## trigonal MoN3TiZr (#149)
optB86b-vdW results
average DOS within approximately ±0.4 eV of the Fermi level: 0.434 states/eV per atom

## tetragonal CdFeRhSc (#119)
optB86b-vdW results
average DOS within approximately ±0.4 eV of the Fermi level: 1.165 states/eV per atom
spin polarization near E_F: -68.80 %
maximum local spin moment: 1.944 Bohr magnetons

## monoclinic AgAu2Cu2 (#15)
HSE06 results
average DOS within approximately ±0.4 eV of the Fermi level: 0.221 states/eV per atom
highest Γ-point phonon frequency of the simulation cell: 195.1 cm^-1
enthalpy of mixing ΔH_mix from the Immm end members Au4Ag and Cu4Ag: -45.41 meV/atom

## monoclinic PdSe5 (#10)
LDA results
average DOS within approximately ±0.4 eV of the Fermi level: 0.338 states/eV per atom

## monoclinic C2HfZr2 (#12)
vdW-DF3-opt1 results
average DOS within approximately ±0.4 eV of the Fermi level: 0.446 states/eV per atom

## rhombohedral C2Ge2Si3 (#160), under 4 GPa pressure
PBEsol results
average DOS within approximately ±0.4 eV of the Fermi level: 0.183 states/eV per atom

## trigonal C2N4Nb3V3 (#156)
r²SCAN results
average DOS within approximately ±0.4 eV of the Fermi level: 0.536 states/eV per atom

## orthorhombic HfO8TiW2 (#44), using the HfZr2TiO8 cell parameters
PBEsol results
average DOS within approximately ±0.4 eV of the Fermi level: 0.448 states/eV per atom
spin polarization near E_F: 4.54 %
maximum local spin moment: 0.161 Bohr magnetons

## hexagonal Ga2Sb (#194)
rSCAN results
average DOS within approximately ±0.4 eV of the Fermi level: 0.331 states/eV per atom

## orthorhombic AgAu3 (#25)
HISS results
average DOS within approximately ±0.4 eV of the Fermi level: 0.214 states/eV per atom

## monoclinic C3CdLi2Ti6 (#8)
vdW-DF-C09 results
average DOS within approximately ±0.4 eV of the Fermi level: 0.696 states/eV per atom
spin polarization near E_F: -2.54 %
maximum local spin moment: 0.118 Bohr magnetons

## monoclinic Cu10GeSn (#12)
HSE06 results
average DOS within approximately ±0.4 eV of the Fermi level: 0.220 states/eV per atom

## trigonal AsGa6N2P3 (#156), +2% biaxial strain parallel to (0001)
LDA results
average DOS within approximately ±0.4 eV of the Fermi level: 0.062 states/eV per atom
ΔE vs. the undeformed cell: 8.696 meV/atom
mean in-plane normal stress in the tension-positive convention: 3.953 GPa

## tetragonal Al3Fe4In3Mn2 (#139)
LDA results
average DOS within approximately ±0.4 eV of the Fermi level: 1.092 states/eV per atom
spin polarization near E_F: -62.79 %
maximum local spin moment: 2.372 Bohr magnetons

## Ru (Fm-3m)
LAK results
average DOS within approximately ±0.4 eV of the Fermi level: 1.129 states/eV per atom

## Ti4PtS5Se5 (P3m1)
MN15-L results
average DOS within approximately ±0.4 eV of the Fermi level: 0.212 states/eV per atom

## orthorhombic ReV3 (#65)
r²SCAN results
average DOS within approximately ±0.4 eV of the Fermi level: 0.889 states/eV per atom

## orthorhombic AsBi2Ga3 (#36), using the Ga3AsSb2 cell parameters
PBEsol results
average DOS within approximately ±0.4 eV of the Fermi level: 0.098 states/eV per atom

## trigonal Al2BaO9Sr2Zr (#164)
HSEsol results
average DOS within approximately ±0.4 eV of the Fermi level: 0.450 states/eV per atom
highest Γ-point phonon frequency of the simulation cell: 802.6 cm^-1

## tetragonal Hg3Mg3O8Zn2 (#99)
mTASK results
average DOS within approximately ±0.4 eV of the Fermi level: 0.052 states/eV per atom

## MnNi2CuN (P4/mmm)
optB86b-vdW results
remark: not the ground state
average DOS within approximately ±0.4 eV of the Fermi level: 0.784 states/eV per atom
spin polarization near E_F: -16.18 %
maximum local spin moment: 3.127 Bohr magnetons

## L12 Fe3Pt
HSE06 results
remark: doubtful: the run may have ended in a false, metastable or unconverged electronic or spin state
average DOS within approximately ±0.4 eV of the Fermi level: 0.633 states/eV per atom
spin polarization near E_F: -73.21 %
highest Γ-point phonon frequency of the simulation cell: 246.2 cm^-1

## monoclinic Nb10PbSn (#12), [100] axis strained uniaxially by -1.5%
HSE06 results
average DOS within approximately ±0.4 eV of the Fermi level: 0.628 states/eV per atom
ΔE vs. the undeformed cell: 1.982 meV/atom
uniaxial stress σ (positive in tension): -2.086 GPa

## 1T-NbSe2
LDA results
average DOS within approximately ±0.4 eV of the Fermi level: 0.561 states/eV per atom

## cubic Cd3In4MgPt4 (#215)
r²SCAN+rVV10+SOC results
average DOS within approximately ±0.4 eV of the Fermi level: 0.409 states/eV per atom
enthalpy of mixing ΔH_mix from the F-43m end members MgPtIn and CdPtIn: -2.101 meV/atom

## orthorhombic FeNiPt2 (#65)
PBEsol results
average DOS within approximately ±0.4 eV of the Fermi level: 0.962 states/eV per atom
spin polarization near E_F: -50.59 %
maximum local spin moment: 3.177 Bohr magnetons

## monoclinic Ca2CoNi2 (#12)
LDA results
remark: not the ground state
average DOS within approximately ±0.4 eV of the Fermi level: 1.151 states/eV per atom
maximum local spin moment: 0.597 Bohr magnetons

## tetragonal Ru3Si2Ta (#123)
LDA (VWN) results
average DOS within approximately ±0.4 eV of the Fermi level: 0.532 states/eV per atom

## TiMo3S6Te2 (P3m1), on the lattice of ZrMo3S6Te2
PBEsol results
average DOS within approximately ±0.4 eV of the Fermi level: 0.260 states/eV per atom
maximum local spin moment: 0.000 Bohr magnetons

## tetragonal Au2InY (#139)
r²SCAN results
average DOS within approximately ±0.4 eV of the Fermi level: 0.382 states/eV per atom
highest Γ-point phonon frequency of the simulation cell: 163.4 cm^-1

## tetragonal Ca2La4Pd3Pt3 (#139)
PBEsol results
average DOS within approximately ±0.4 eV of the Fermi level: 0.570 states/eV per atom
G_Hill: 24.74 GPa
Hill Young's modulus E_H: 66.85 GPa
highest Γ-point phonon frequency of the simulation cell: 204.0 cm^-1
enthalpy of mixing ΔH_mix from the P4/mmm end members CaLa2Pd3 and CaLa2Pt3: -9.991 meV/atom
Hill-averaged Poisson ratio: 0.351

## monoclinic Cu6IrPtRh4 (#8)
PBEsol results
average DOS within approximately ±0.4 eV of the Fermi level: 1.103 states/eV per atom
G_Hill: 84.28 GPa
Hill Young's modulus E_H: 225.0 GPa
highest Γ-point phonon frequency of the simulation cell: 260.9 cm^-1
Hill-averaged Poisson ratio: 0.335
polycrystalline longitudinal sound velocity: 5.148 km s⁻¹